Simulation summary

GaMnNbRh (F-43m, #216) by r2SCAN => ε_2^inter(0.5 eV) 49, ε_2^inter(0.75 eV) 37, ε_2^inter(1 eV) 32, ε_2^inter(1.25 eV) 27, ε_2^inter(1.5 eV) 23, ε_2^inter(2 eV) 31